Calculated properties

Q: What does PBE+rVV10L give for 4H-Ag (at p = 7.5 GPa)?
A: The electronic density of states near the Fermi level (within about 0.2 eV) is 0.270 states/eV per atom and the mean magnitude of the group velocity on the Fermi surface is 13.62 10⁵ m/s.

Task: estimate the r²SCAN result for CsCl-type MgPd (Pm-3m) (+1% biaxial strain in the (001) plane).
Answer: electronic density of states near the Fermi level (within about 0.2 eV) 0.352 states/eV per atom, orientationally averaged unscreened plasma frequency 7.555 eV, Drude ħω_p (ab-plane component) 8.174 eV, c-axis Drude plasma frequency 6.135 eV, directionally averaged resistivity–mean free path product 9.047 10⁻¹⁶ Ω m² and product of resistivity and electron mean free path in the ab plane 7.991 10⁻¹⁶ Ω m²

Q: What does GGA-PBEsol give for fluorite-type LuH2?
A: The electronic density of states near the Fermi level (within about 0.2 eV) is 0.191 states/eV per atom, the mean magnitude of the group velocity on the Fermi surface is 7.207 10⁵ m/s, the orientationally averaged unscreened plasma frequency is 5.137 eV and the directionally averaged resistivity–mean free path product is 13.72 10⁻¹⁶ Ω m².

Q: What does GGA-PBEsol give for Hf2Ge (I4/mcm) (+2.4% biaxial strain parallel to (001), zero out-of-plane strain) (remark: doubtful: the k-mesh, or the interpolation on it, may be too coarse)?
A: The electronic density of states near the Fermi level (within about 0.2 eV) is 0.361 states/eV per atom.

Task: estimate the SCAN result for In3BSb4 (P-43m).
Answer: electronic density of states near the Fermi level (within about 0.2 eV) 0.076 states/eV per atom

Q: What does optB88-vdW give for B2 WMo (Pm-3m)?
A: The electronic density of states near the Fermi level (within about 0.2 eV) is 0.527 states/eV per atom.

Q: What does GGA-PBEsol give for AuIn2 (Fm-3m) (-2% biaxial strain in the (001) plane)?
A: The electronic density of states near the Fermi level (within about 0.2 eV) is 0.338 states/eV per atom, the mean magnitude of the group velocity on the Fermi surface is 11.41 10⁵ m/s, the orientationally averaged unscreened plasma frequency is 7.424 eV, the Drude ħω_p (ab-plane component) is 7.288 eV, the c-axis Drude plasma frequency is 7.690 eV and the directionally averaged resistivity–mean free path product is 11.21 10⁻¹⁶ Ω m².

Q: What does PW91 give for phi-AgIn2 (I4/mcm)?
A: The electronic density of states near the Fermi level (within about 0.2 eV) is 0.390 states/eV per atom.

Task: estimate the r²SCAN result for L21 HfPd2Al (at p = 8 GPa).
Answer: electronic density of states near the Fermi level (within about 0.2 eV) 0.540 states/eV per atom and mean magnitude of the group velocity on the Fermi surface 4.896 10⁵ m/s

Q: What does r²SCAN give for HfTiC2 (P4/nmm)?
A: The electronic density of states near the Fermi level (within about 0.2 eV) is 0.133 states/eV per atom, the G_Hill is 189.4 GPa, the Hill-averaged Young's modulus is 452.4 GPa, the C11 is 497.6 GPa, the C12 is 127.1 GPa and the C13 is 112.8 GPa.

Task: estimate the WC result for NiIr3 (P4/mmm).
Answer: electronic density of states near the Fermi level (within about 0.2 eV) 1.108 states/eV per atom and mean magnitude of the group velocity on the Fermi surface 4.106 10⁵ m/s

Task: estimate the GGA-PBEsol result for TiSiC2 (R3m).
Answer: electronic density of states near the Fermi level (within about 0.2 eV) 0.366 states/eV per atom and mean magnitude of the group velocity on the Fermi surface 1.846 10⁵ m/s